Calculations on rhombohedral NiAl₆ in R3̄m, rhombohedral with DFT-PBEsol yield a density of states N(E) averaged over approximately EF ± 0.2 eV of 0.394 states/eV per atom.
With DFT-PBEsol, we obtain for orthorhombic Ni₂CuSn in Ama2, orthorhombic a density of states N(E) averaged over approximately EF ± 0.2 eV of 0.581 states/eV per atom.
Calculations on monoclinic W₆C₅ (010) in C2/m, monoclinic (4.6 Å slab) with DFT-PBE yield a density of states N(E) averaged over approximately EF ± 0.2 eV of 0.675 states/eV per atom.
Calculations on the (001) surface of Mo4GaS8 in F-43m (9.7 Å film) with DFT-PBEsol yield a density of states N(E) averaged over approximately EF ± 0.2 eV of 0.411 states/eV per atom, a spin polarisation near the Fermi level of -3.97 % and a largest atomic spin magnetic moment of 0.086 μB.
With DFT (LDA), we obtain for NiAs-type nickel bismuthide (101̄0) (14.2 Å slab) (remark: doubtful: the k-mesh, or the interpolation on it, may be too coarse) a density of states N(E) averaged over approximately EF ± 0.2 eV of 0.741 states/eV per atom.
Calculations on the (101) surface of L10 NiFe in P4/mmm (12.3 Å film) with DFT-PBE yield a density of states N(E) averaged over approximately EF ± 0.2 eV of 0.820 states/eV per atom, a spin polarisation near the Fermi level of -57.56 % and a largest atomic spin magnetic moment of 2.816 μB.
With DFT-PBE, we obtain for tetragonal ScNbGa₂ (110) in P4/mmm, tetragonal (6.1 Å slab) a density of states N(E) averaged over approximately EF ± 0.2 eV of 0.937 states/eV per atom.
With DFT-PBEsol, we obtain for rhombohedral Si₂CGe (112̄0) in R3m, rhombohedral (7.0 Å slab) a density of states N(E) averaged over approximately EF ± 0.2 eV of 0.231 states/eV per atom.
With DFT-PBE, we obtain for CrB-type nickel monoboride (001) (7.4 Å slab) a density of states N(E) averaged over approximately EF ± 0.2 eV of 0.333 states/eV per atom.
With DFT-r2SCAN, we obtain for a nanosheet of rhombohedral TaAsBr in R3m, rhombohedral (layer count 1) a density of states N(E) averaged over approximately EF ± 0.2 eV of 1.012 states/eV per atom.
With DFT-r2SCAN, we obtain for monoclinic CoCu₃ (001) in C2/c, monoclinic (7.0 Å slab) a density of states N(E) averaged over approximately EF ± 0.2 eV of 0.463 states/eV per atom, a spin polarisation near the Fermi level of -23.24 % and a largest atomic spin magnetic moment of 1.932 μB.
With AM05, we obtain for orthorhombic SrAg₂ in Imma, orthorhombic a density of states N(E) averaged over approximately EF ± 0.2 eV of 0.361 states/eV per atom.